Q: What does PBEsol give for CaFe$_{2}$Si$_{2}$ in I4/mmm (-1% uniaxial strain along [001])?
A: The E$_{strained}$ − E$_{unstrained}$ is 0.566 meV atom⁻¹ and the uniaxial stress (tension positive) is -0.744 GPa.

Task: estimate the SevenNet-l3i5 (machine-learned potential) result for Y2Pt2In in P4/mbm (+3% biaxial strain in the (001) plane, other dimensions held).
Answer: E$_{strained}$ − E$_{unstrained}$ 24.25 meV atom⁻¹ and average in-plane stress (tensile positive) 5.379 GPa

Task: estimate the WC result for Cd$_{4}$ZnS$_{5}$ in I-4m2 (-2.4% biaxial strain in the (001) plane).
Answer: E$_{strained}$ − E$_{unstrained}$ 4.827 meV atom⁻¹ and average in-plane stress (tensile positive) -1.385 GPa

Task: estimate the MACE-MPA-0 (machine-learned potential) result for Ti$_{2}$Si$_{5}$C$_{7}$ in R3m (-2.25% biaxial strain in the (0001) plane).
Answer: E$_{strained}$ − E$_{unstrained}$ 15.77 meV atom⁻¹ and average in-plane stress (tensile positive) -10.07 GPa